Calculated properties

Compound	Case	Theory	Remark	Isotropic hyperfine coupling a$_{iso}$(¹H) [MHz]	Principal ¹H hyperfine coupling constant of least magnitude [MHz]	¹H HFCC (intermediate-magnitude principal component) [MHz]	Largest-magnitude principal value of the ¹H hyperfine tensor [MHz]
a-InGaO (In:Ga = 1:5)	H atom (neighbours Ga at 1.65 Å (which has 4 O), Ga at 2.05 Å (5 O); nearest O at 2.52 and 2.62 Å) at an O vacancy holding one H (charge 0; as H on metal; the missing O was bonded to 3 Ga; nearest metals Ga at 1.8 Å, Ga at 2.0 Å, Ga at 2.7 Å, Ga at 3.1 Å and Ga at 3.4 Å)	DFT-r2SCAN	not checked against measurements; a learned potential made the glass; this form is never the stable one in HSE06	7.5	6.5	6.9	9.2
a-GaZnO (Ga:Zn = 1:2)	H atom (neighbours Zn at 1.74 Å (which has 4 O), Zn at 1.83 Å (4 O), Zn at 1.87 Å (4 O); nearest O at 2.28 and 2.35 Å) at interstitial H (charge 0; as H on metal; nearest metals Zn at 1.7 Å, Zn at 1.8 Å, Zn at 1.9 Å, Zn at 2.8 Å and Zn at 3.5 Å)	HSE06 on r²SCAN geometries	a learned potential made the glass; the structure isn't a minimum in HSE06; this form is never the stable one in HSE06	693	691	693	696
a-InZnO (In:Zn = 1:2)	H atom (neighbours Zn at 2.16 Å (which has 5 O); nearest O at 2.24 and 2.46 Å) with the most spin in its sphere at interstitial H (charge 0; as H on metal; nearest metals Zn at 2.2 Å, In at 2.5 Å, In at 2.6 Å, In at 2.9 Å and Zn at 3.0 Å)	HSE06 on r²SCAN geometries	a learned potential made the glass; the structure isn't a minimum in HSE06; this form is never the stable one in HSE06	1210	1205	1212	1214
amorphous InGaZnO$_{4}$	H atom (neighbours Zn at 1.67 Å (which has 2 O), Zn at 1.75 Å (4 O); nearest O at 2.66 and 2.82 Å; H at 1.80 Å) at an O vacancy holding two H (charge +1; as two H on metals; the missing O was bonded to 1 Ga and 2 Zn; nearest metals Zn at 1.7 Å, Zn at 2.6 Å, Ga at 3.5 Å, Zn at 3.5 Å and Zn at 3.5 Å)	LAK on r²SCAN geometries	a learned potential made the glass; this form is never the stable one in HSE06	477	472	475	483